Calculated properties

According to HSE, As3InO9 (space group P-1) has a computed VBM–CBM gap of 4.89 eV.
At the r²SCAN+U level, the (102) surface plane of Ba3Fe2O8Ti (space group P4/mmm) shows a surface formation energy of 0.91 J/m².
At the r²SCAN level, LaNi2Zn5 (space group Immm) shows a heat of formation of -0.29 eV per atom.
At the r²SCAN+U+rVV10 level, O7Tl2W2 (space group P-1) shows a computed VBM–CBM gap of 2.43 eV.
At the r²SCAN level, F6InTa (space group R-3m) shows a computed VBM–CBM gap of 4.06 eV.
Experiment gives Bi2Ti4O11 (C2/c) an optical gap of 3.24 eV (monoclinic, powder, UV-Vis diffuse reflectance). At the DD-r²SCANH with spin-orbit coupling level, Bi2Ti4O11 (space group C2/c) shows a computed VBM–CBM gap of 3.88 eV.
According to r²SCAN, Sc2TiWN4 (space group Pmmn) has a magnetic moment per atom of 0.00 Bohr magnetons per atom.
According to r²SCAN+rVV10, GeInSe (space group R-3m) (anion: Se) has a hydrolysis energy (forming H2Se) of 0.25 eV per H₂O.
At the r²SCAN level, Al4CCsScSe4Te2 (space group I-4m2) shows an atomic volume of 25.1 Å³/atom.
At the r²SCAN level, Lu2Ir3Al9 (space group Cmcm) shows a bulk elastic modulus of 145 GPa.
At the r²SCAN+rVV10 level, MoCd8As15 (space group P1) shows a magnetic moment per atom of 0.00 Bohr magnetons per atom.
According to r²SCAN, Cu5Sc3In2O10 (space group C2221) has an atomic volume of 13.1 Å³/atom.
According to the study of doping limits (r²SCAN, against HSE06's band edges), Bi4ZnO9 (space group P2/c) has a lowest Fermi level attainable by p-type doping, referenced to the VBM of 1.34 eV.
According to HSEsol, CaO24RuS6Sn2 (space group R3) has a heat of formation of -1.59 eV per atom.
According to r²SCAN+U, B2MoO6 (space group Pmn2_1) has a bulk elastic modulus of 29 GPa.
According to r²SCAN, PdAu6Cd (space group I4/mmm) has an atomic volume of 17.4 Å³/atom.